Computed values

Crystal	System	Functional	Remark	Backward barrier from the surface-bound products [eV]
Si(111) with a monolayer of H (one on each outermost Si atom)	etch step (*Si)3SiH + I(g) → (*Si)3Si• + HI(g) (I• taking H), 1.15 nm² slab model	HSE06-D3(BJ)//r2SCAN+rVV10 with a CCSD(T) cluster correction	this method missed its lab check on barriers; semilocal DFT tends to lower or remove radicals' barriers; the product is barely a minimum; the saddle may be that of another motion	0.02